Simulation summary

When a neutral vacant Au site in AuInSb (space group P3m1) (27-atom cell, from the pure elements) is calculated with optB86b-vdW (remark: doubtful: it includes the strain energy of another functional's geometry), the formation enthalpy is 0.49 eV.